{"compound": "Rb2TeCl4I2", "space_group": "I4/m", "system": "constrained to the Cs2TeCl4I2 lattice", "method": "PBEsol", "Voigt–Reuss–Hill shear modulus [GPa]": 3.24, "Hill-averaged Young's modulus [GPa]": 8.53, "elastic stiffness c11 [GPa]": 11.27, "elastic stiffness c12 [GPa]": 4.59, "elastic stiffness c13 [GPa]": 7.01}